First-principles data

Li2CuVS3Se (Cm)
functional: r²SCAN
formation energy: -1.06 eV atom⁻¹

SrCoO2 (P3_121)
functional: r²SCAN
mean atomic volume: 15.1 A^3/atom

scheelite zirconium germanate, +0.8% biaxial strain in the (100) plane
functional: r²SCAN
lowest zone-center optical phonon frequency (negative if imaginary): 168.0 1/cm

HfZrTiSe6 (P312)
functional: HSE06+D3(BJ)
computed bandgap: 0.37 eV

InSbS4 (C2/m)
functional: GGA-PBEsol
Voigt–Reuss–Hill shear modulus: 17.39 GPa
Hill-averaged Young's modulus: 42.80 GPa
Poisson's ratio (Hill): 0.231
polycrystalline longitudinal sound velocity: 3.345 km/s
speed of sound (shear waves, polycrystal): 1.979 km/s

Hf2CoCuGe2 (P3m1)
functional: r2SCAN-L
DOS within ~0.2 eV of E_F: 0.248 states/eV per atom

half-Heusler MgPtSb
functional: r²SCAN
lattice constant a: 6.293 Å
density: 9.091 g/cm³
mean nearest-neighbour distance: 2.725 Å
distance from antimony to the closest atom in its first coordination shell: 2.725 Å
longest Sb bond length in the first coordination shell: 2.725 Å
experimental value: a = 6.263 Å (filled zincblende type)

Sr4CdSnP2As2 (Pm)
functional: r²SCAN
formation energy: -1.00 eV atom⁻¹

CaBi2SnO6 (R3)
functional: SCAN+rVV10
CBM effective mass: 1.02 m_e

V6GeSn (Pm-3)
functional: PET-OMat-S (machine-learned potential)
formation energy: -0.18 eV atom⁻¹

AlB2-type zirconium diboride (P6/mmm), +2.25% shear strain between [11-20] and [1-100]
functional: SOGGA
DOS within ~0.2 eV of E_F: 0.102 states/eV per atom
E_strained − E_unstrained: 4.378 meV per atom
shear stress component: 6.173 GPa

V3PdN (Pm-3m)
functional: r²SCAN
formation energy: -0.69 eV atom⁻¹